{"compound": "NiCu2Zn3", "space_group": "P-3m1, #164", "method": "GGA-PBEsol", "density of states within about 0.4 eV of the Fermi energy [states/eV per atom]": 0.363}
{"compound": "ScZrRh2(110) slab", "space_group": "Fm-3m, #225", "system": "11.4 Å thick film", "method": "HSEsol", "density of states within about 0.2 eV of the Fermi energy [states/eV per atom]": 0.382}
{"compound": "C6NH6Br3", "space_group": "P21/m, #11", "method": "rev-vdW-DF2", "theoretical largest spacing between adjacent energy levels near the Fermi level [eV]": 3.388, "theoretical energy gap between occupied and unoccupied states [eV]": 3.388}
{"compound": "Ti6Al2O", "space_group": "P-3m1", "system": "(0001) surface, 9.3 Å film", "method": "r²SCAN", "vacuum work function [eV]": 4.51}
{"compound": "Sc5RhPd4(110) slab", "space_group": "P4/mmm, #123", "system": "9.2 Å thick film", "method": "HSE", "theoretical band gap [eV]": 0.00}
{"compound": "DyMn2Ge2", "space_group": "I4/mmm", "system": "(100) surface, 3.9 Å film", "method": "GGA-PBEsol", "mean nearest-neighbour distance [Å]": 2.496, "film thickness (nucleus to nucleus) [Å]": 2.616, "shortest nearest-neighbor distance [Å]": 2.382}
{"compound": "BaOsF6", "space_group": "R-3, #148", "method": "SevenNet-l3i5+D3(BJ) (machine-learned potential)", "remark": "without LO-TO splitting", "top zone-centre optical mode [cm⁻¹]": 607}
{"compound": "ScPdAg(110) slab", "space_group": "I4mm, #107", "system": "9.7 Å thick film", "method": "mBEEF", "remark": "doubtful: it includes the strain energy of another functional's geometry", "surface energy per unit area [J/m^2]": 1.06}